Simulation summary

1. tetragonal rutile VO2(100), 9.1 Å slab: GGA-PBE density of states within about 0.2 eV of the Fermi energy 0.661 states/eV per atom
2. rhombohedral PtCoO2(11-20) in R-3m, 4.3 Å slab: r2SCAN+rVV10 density of states within about 0.2 eV of the Fermi energy 0.588 states/eV per atom
3. orthorhombic AuCuSn2(010) in Imm2, 15.7 Å slab: GGA-PBE density of states within about 0.2 eV of the Fermi energy 0.469 states/eV per atom
4. Cu2NiSn in P21/m, (010) surface, 8.6 Å film: AM05 density of states within about 0.2 eV of the Fermi energy 0.479 states/eV per atom